- dissociation of SiH₂I₂* into SiH₂I* and I* on the Si-terminated (112) surface of tetragonal WSi₂ precovered with 5.6 I atoms/nm², 1.24 nm² cell: harmonic transition-state theory on rev-vdW-DF2 (remark: this method missed its lab check on clean surfaces' barriers; the layer has a lower arrangement that the search missed; the surface itself rearranges; the layer rearranges into a higher form than its reference, and a lower one may exist; may include a further rebuilding of the surface) log10 of the reaction probability per collision from the gas (300 °C, if the layer doesn't block it) -15.4
- Ti2AlC (space group P63/mmc), Sc migration by the vacancy mechanism, on Al's site, paired with a vacancy of Al: r2SCAN meta-GGA (remark: this method missed its lab check; a structure wasn't relaxed in its final electronic state) activation energy of diffusion at a fixed vacancy concentration 1.01 eV
- Ta₂Si (space group I4/mcm), self-supporting film (orientation (110), thickness 1.6 nm), 15 atomic layers, both faces Ta-terminated and cut 0.75 Å above the next Si layer, 300 K, current along [1-1-1]: RPBE on rescaled r2SCAN geometries (remark: not checked against measurements) ballistic conductance per width (Fermi level shifted by -0.2 eV) 10.5 G₀/nm, ballistic conductance per width (Fermi level shifted by -0.1 eV) 11.5 G₀/nm, ballistic conductance per width (Fermi level shifted by +0.1 eV) 8.71 G₀/nm, ballistic conductance per width (Fermi level shifted by +0.2 eV) 8.56 G₀/nm
- an O vacancy with 2 N in place of 2 O beside it near the interface of amorphous SiO2 on amorphous InGaZnO4 (model 2), 0.5 Å into the amorphous InGaZnO4 from interface 2: TASK (remark: one site in one model; a metastable level in HSE06; the glass itself may hold the carrier; involves a charge at which two N have bonded as N2 or its anion; a nearby site is lower; a lower state of another sort isn't counted; the defect moves or rebonds away from this site; includes a wider rearrangement of the stack; an unsure charge correction; the same calculation in HSE06 missed its lab check) transition level above valence band of amorphous InGaZnO4 (+4/+3) 0.43 eV
- zinc-blende BP (space group F4̄3m), Mo at an interstitial site (Moᵢ), neutral, 1e20 defects/cm³: r2SCAN + T-matrix and Boltzmann transport (remark: this method missed its lab check; may not be converged in the phonon mesh; rough, as an atom is too loosely held to be harmonic) lattice thermal conductivity at 300 K (with only the defect's force-constant change, as if it had no mass) 85.7 W/(m K)
- Al₂Se₂Te monolayer, α-In₂Se₃ structure, selenium-aluminum-tellurium-aluminum-selenium from the bottom, uniform polarization reversal at fixed lattice, starting with the fourfold metal below and sixfold above, s is the path length over all atoms: r2SCAN+rVV10 (remark: not checked against measurements; the gap closes away from the polar form, so it's sensitive to the k-mesh) energy relative to the start at s = 0.3 Å 7.2 meV per 5-atom cell, energy relative to the start at s = 0.61 Å 24.1 meV per 5-atom cell, energy relative to the start at s = 0.93 Å 44.3 meV per 5-atom cell, energy relative to the start at s = 1.25 Å 61.6 meV per 5-atom cell, energy relative to the start at s = 1.51 Å 66.5 meV per 5-atom cell, energy relative to the start at s = 1.91 Å 52.0 meV per 5-atom cell
- oxidation of the In–As bond in the InAs cluster model In(OH)₂(H₂O)-AsH₂ by H₂O₂ in aqueous solution, 6 further explicit waters, etchant at 1 mol/L, an alternative to the lowest path found, multistep oxidation: ωB97M-V/C-PCM//B3LYP-D4 (remark: this method missed its lab check; probably too high, as this functional overestimates saddles with a long O-O bond; the metal has fewer neighbors than in many solids, so may react far more easily than its film; the metal may hold too few waters; ωB97M-V's barriers on metals are below measured ones) Gibbs energy barrier at 25 °C (largest rise from the reactants or any minimum reached first) 134.5 kJ/mol
- GaMe3 adsorbed on Ge(111), with one H on each top Ge atom, coverage 0.80 per nm², intact: r2SCAN+rVV10 shortest bond from adsorbate Ga to surface H 2.08 Å
- hydrogen-passivated silicon (110) surface outside the reaction site, reaction GeCl4(g) → GeCl3* + Cl* (dissociative adsorption) at two top atoms that face each other across a trough (bare Si and bare Si), 1.25 nm² cell: transition-state theory on RPBE//r2SCAN+rVV10 (remark: r2SCAN+rVV10 missed its lab check on barriers) log10 of the rate of crossing the barrier in s⁻¹ (from the gas at 1 Torr, per free site, 400 °C) -0.2, log10 of the rate of crossing the barrier in s⁻¹ (from the gas at 1 Torr, per free site, 600 °C) 0.4, log10 of the rate of crossing the barrier in s⁻¹ (from the gas at 1 Torr, per free site, 800 °C) 0.9, log10 of the rate of crossing the barrier in s⁻¹ (from the gas at 1 Torr, per free site, 1000 °C) 1.2
- AA-stacked bilayer 1T-MgCl₂, sites lettered from the bottom, anions in capitals: rev-vdW-DF2 (remark: not checked against measurements) valence band maximum relative to the vacuum above -8.311 eV, conduction band minimum relative to the vacuum above -2.562 eV
- GaP, substitutional Ti on the Ga site (Ti_Ga), net spin 1 μB at charge 0 and 2 μB at charge -1: r2SCAN meta-GGA (remark: such energies were too low in their lab check) vertical emission energy if radiative (electron capture at charge 0) 0.50 eV, vertical photoionization energy (electron release from charge -1) 0.66 eV, vertical emission energy if radiative (hole capture at charge -1) 1.19 eV, vertical photoionization energy (hole release from charge 0) 1.35 eV
- perovskite CaTiO3 with 1 W for Ti and 1 Ca vacancy in 8 formula units, lowest arrangement found, stress-free, space group P1, pseudocubic axes a ≤ b ≤ c: DFT (PBEsol) (remark: not checked against measurements; the perovskite cell's tilts and polarity may come from its cation order; the cell is polar, so this may be a frozen ferroelectric's response; includes local shifts around the defects) ionic polarization from formal charges 12.9 μC/cm²